Formula & Symmetry & System & Method & Result \\
\hline
Zr$_5$In$_3$ & #193 & neutral missing indium atom, calculated in a cell of 32 atoms & LDA & density of states within about 0.4 eV of the Fermi level 1.092 states/eV per atom \\
Ta$_2$Nb$_2$Mn & #139 & - & r2SCAN & lattice constant a 3.168 Å; lattice constant c 16.37 Å \\